Calculated properties

Crystal & Space group & Case & Functional & Remark & Result \\
\hline
Sr5Bi3 & P63/mcm & Y substituting for Sr (3-fold site), 1 in 20 & DFT-HSE06 & - & density of states within about 0.4 eV of the Fermi level 0.231 states/eV per atom \\
CaPt4Au8 & C2/m & silver on the gold site (next to 6 Au and 4 Pt), 1-in-16 replacement & DFT-PBEsol & - & density of states within about 0.4 eV of the Fermi level 0.468 states/eV per atom \\
Nb2CSe2 & P-3m1 & N substituting for C, 11.1% N & HSE06+D3(BJ) & doubtful: the cells may differ in a second way, such as a distortion that only some of them made, so their differences needn't come from the stated change & density of states within about 0.4 eV of the Fermi level 0.173 states/eV per atom \\
CaMg2Au2 & P2/m & nickel on the gold site, 1-in-12 replacement & DFT-r2SCAN & - & density of states within about 0.4 eV of the Fermi level 0.442 states/eV per atom \\
Mo5Ag2 & I4/mmm & copper on the silver site, 1-in-10 replacement & DFT-r2SCAN & - & density of states within about 0.4 eV of the Fermi level 0.705 states/eV per atom \\
Fe4Co3Pd & I4/mmm & rhodium on the cobalt site (next to 4 Co and 8 Fe), 1-in-12 replacement & DFT-HSE06 & - & density of states within about 0.4 eV of the Fermi level 0.267 states/eV per atom; spin polarisation near the Fermi level -18.37 %; net spin moment of the cell 73.95 μB; largest spin moment on one atom 3.400 μB \\
FeCo6Pd2 & C2/m & - & optB88-vdW & - & density of states within about 0.4 eV of the Fermi level 1.000 states/eV per atom; spin polarisation near the Fermi level -64.11 %; largest spin moment on one atom 2.821 μB \\
Ni3Ga7 & Im-3m & neutral nickel interstitial, supercell size: 40 atoms & DFT-PBEsol & - & density of states within about 0.4 eV of the Fermi level 0.286 states/eV per atom \\
kotulskite (palladium monotelluride) & - & bromine on the tellurium site, 1-in-16 replacement & DFT-PBEsol & - & density of states within about 0.4 eV of the Fermi level 0.525 states/eV per atom \\
Heusler ScPd2Pb & - & - & DFT-r2SCAN & - & density of states within about 0.4 eV of the Fermi level 0.460 states/eV per atom \\
ordered Ge3.5Si1.5C2 & Cm & neutral germanium vacancy (site 3 of 7), supercell size: 42 atoms & DFT (LDA) & - & density of states within about 0.4 eV of the Fermi level 0.221 states/eV per atom \\
CaPd3Au & Imma & neutral palladium vacancy (next to 2 Au, 1 Ca and 6 Pd), supercell size: 30 atoms & DFT-HSE06 & - & density of states within about 0.4 eV of the Fermi level 0.334 states/eV per atom \\
SnSi6C & P3m1 & antimony on the tin site, 1-in-4 replacement & MS-PBEl & - & density of states within about 0.4 eV of the Fermi level 0.120 states/eV per atom \\
Au5Ag4Zn4 & I4/m & - & DFT-r2SCAN & - & density of states within about 0.4 eV of the Fermi level 0.274 states/eV per atom \\
Ti3AlC2 & P63/mmc & - & optB88-vdW & - & density of states within about 0.4 eV of the Fermi level 0.336 states/eV per atom \\
TaNbMo2 & P4/mmm & W substituting for Mo, 6.25% W & DFT-HSE06 & - & density of states within about 0.4 eV of the Fermi level 0.591 states/eV per atom \\
TiSnS3Se & Imm2 & - & AM05 & - & density of states within about 0.4 eV of the Fermi level 0.254 states/eV per atom \\
NbW2MoCo8 & P3m1 & neutral molybdenum on the tungsten site (next to 12 Co, 1 Mo and 3 W), supercell size: 36 atoms & DFT-r2SCAN & doubtful: a missing or small moment may come from starting with too little spin, or none & density of states within about 0.4 eV of the Fermi level 1.413 states/eV per atom \\
Ti4Pt3 & R-3 & neutral Ti vacancy (site 2 of 3), 28-atom cell & DFT-HSE06 & - & density of states within about 0.4 eV of the Fermi level 0.668 states/eV per atom \\
TiW & Pmmn & neutral titanium vacancy (next to 6 Ti and 8 W), supercell size: 32 atoms & DFT-HSE06 & - & density of states within about 0.4 eV of the Fermi level 0.850 states/eV per atom \\
In5P4As & C2/m & neutral O interstitial, 30-atom cell & DFT-HSE06 & - & density of states within about 0.4 eV of the Fermi level 0.298 states/eV per atom \\
TaMo3 & Immm & - & DFT (LDA) & - & density of states within about 0.4 eV of the Fermi level 0.515 states/eV per atom \\
AgCu2Al5 & Cm & neutral copper vacancy (next to 7 Al and 5 Cu), supercell size: 24 atoms & SCAN+rVV10 & - & density of states within about 0.4 eV of the Fermi level 0.298 states/eV per atom \\
Ca2ZrPd9 & P4/mmm & neutral palladium interstitial, supercell size: 24 atoms & DFT-r2SCAN & - & density of states within about 0.4 eV of the Fermi level 0.567 states/eV per atom \\
YCoGa5 & P4/mmm & iron on the cobalt site, 1-in-4 replacement & DFT-PBEsol & - & density of states within about 0.4 eV of the Fermi level 0.334 states/eV per atom \\
Mo2RuNi & P4/mmm & - & DFT-r2SCAN & - & density of states within about 0.4 eV of the Fermi level 0.642 states/eV per atom \\
Ca2Pd3Ag & R-3m & yttrium on the calcium site, 25% Y-doped & DFT-PBEsol & - & density of states within about 0.4 eV of the Fermi level 0.427 states/eV per atom \\
Zr4CoGa & P4/mcc & neutral gallium on the cobalt site, supercell size: 24 atoms & DFT (LDA) & - & density of states within about 0.4 eV of the Fermi level 1.246 states/eV per atom \\
FeNiZn2 & P4mm & - & DFT-HSE06 & - & density of states within about 0.4 eV of the Fermi level 0.288 states/eV per atom; spin polarisation near the Fermi level -28.95 %; largest spin moment on one atom 3.196 μB \\
HfZr3P4 & P3m1 & neutral P vacancy (site 4 of 4), 32-atom cell & DFT-PBEsol & - & density of states within about 0.4 eV of the Fermi level 0.393 states/eV per atom \\
δ-Al3Ni2 & - & iron on the nickel site, 1-in-18 replacement & DFT (LDA) & - & density of states within about 0.4 eV of the Fermi level 0.339 states/eV per atom \\
Ag6Al & R-3 & neutral silver vacancy, supercell size: 28 atoms & LAK & - & density of states within about 0.4 eV of the Fermi level 0.275 states/eV per atom \\